AlAs (F-43m) with Cd on 6.25% of the Al sites (1.4×10²¹ cm⁻³), periodic array of neutral dopants, at the undoped r2SCAN lattice | r2SCAN (remark: not checked against measurements) | spin-orbit correction to the Fermi level's depth below the valence band maximum of the undoped host with rigid bands at the same hole density 0.087 eV
cubic SiC (3C, F-43m) doped with 7.6×10²⁰ cm⁻³ Se (1.56% of the C sites), regularly spaced neutral dopants, constrained to the pristine r2SCAN cell | r2SCAN (remark: not checked against measurements) | Δ(EF − E_CBM) on switching on spin-orbit coupling for the pristine host in the rigid-band approximation (RBA) at the same n-type carrier density 0.000 eV
AlP (F-43m) with 6.25% of the Al atoms replaced by Cd (1.5×10²¹ cm⁻³), regularly spaced neutral dopants, constrained to the pristine r2SCAN cell | r2SCAN (remark: not checked against measurements) | spin-orbit correction to the Fermi level's depth below the valence band maximum of the undoped host with rigid bands at the same hole density 0.019 eV
Se-doped InAlP2 (P4̅m2), 3.12% Se_P, 6.8×10²⁰ cm⁻³, ordered alloy, neutral dopants in a periodic supercell, undoped r2SCAN lattice parameters | r2SCAN (remark: not checked against measurements) | Δ(EF − E_CBM) on switching on spin-orbit coupling for the pristine host in the rigid-band approximation (RBA) at the same n-type carrier density 0.024 eV
cubic SiC (3C, F-43m) doped with 7.6×10²⁰ cm⁻³ S (1.56% of the Si sites), neutral dopants in a periodic supercell, lattice constants fixed at the undoped r2SCAN values, -43m site symmetry | r2SCAN (remark: not checked against measurements; another form is close in energy, and other methods may prefer it) | Δ(EF − E_CBM) on switching on spin-orbit coupling for the pristine host in the rigid-band approximation (RBA) at the same n-type carrier density 0.000 eV
BAs (F-43m) with 3.12% of the As atoms replaced by Si (1.1×10²¹ cm⁻³), regularly spaced neutral dopants, constrained to the pristine r2SCAN cell | r2SCAN (remark: not checked against measurements) | spin-orbit correction to the Fermi level's depth below the valence band maximum of the undoped host with rigid bands at the same hole density 0.064 eV
Ga-doped Si3Ge (P-4m2, 0.694% of Si sites substituted, 2.5×10²⁰ cm⁻³), ordered alloy, periodic neutral dopants, site beside 2 Si and 2 Ge, undoped r2SCAN lattice, site symmetry mm2 | r2SCAN (remark: not checked against measurements; another form is close in energy, and other methods may prefer it) | spin-orbit correction to the Fermi level's depth below the valence band maximum of the undoped host with rigid bands at the same hole density 0.035 eV